According to DFT (r2SCAN), an O vacancy with 2 of its neighboring O swapped for 2 N, near the a-ZrO₂/a-Al₂O₃ interface (0.1 Å from interface 1 on the amorphous Al₂O₃ side) (remark: one site in one model; involves a charge at which two N have bonded as N2 or its anion; a nearby site is lower; a lower state of another sort isn't counted; the defect moves or rebonds away from this site; includes a wider rearrangement of the stack; the same calculation in HSE06 missed its lab check) has a transition level above valence band of amorphous ZrO2 (+2/0) of 2.27 eV. According to HISS, V_O near the a-ZrO₂/a-SiO₂ interface (site in the amorphous ZrO₂ film, 0.6 Å off interface 2, bonds to 1 silicon and 2 zirconium) (remark: one site in one model; one charge is only metastable; the glass itself may hold the carrier; the defect moves or rebonds away from this site; a nearby site is lower; a lower state of another sort isn't counted; a lower structure may be missing; the same calculation in HSE06 missed its lab check) has a transition level above valence band of amorphous ZrO2 (+2/+1) of 6.82 eV.